Calculated properties

At the G0W0@ωB97X-D3(BJ)//ωB97X-D3(BJ) level, gaseous SiMe3(StBu) (name: (tert-butanethiolato)trimethylsilane) (remark: not checked against measurements) shows a binding energy of occupied level 15 counted down from the HOMO, degenerate levels counted once of 21.8 eV, a binding energy of occupied level 16 counted down from the HOMO, degenerate levels counted once of 22.4 eV, a binding energy of occupied level 17 counted down from the HOMO, degenerate levels counted once of 23.0 eV and a binding energy of occupied level 18 counted down from the HOMO, degenerate levels counted once of 25.7 eV.